{"formula": "Mg₄SnGeO₈", "sg": "F4̄3m", "xc": "rigid-ion Morse (force field)", "V/N [Å³ per atom]": 11.0}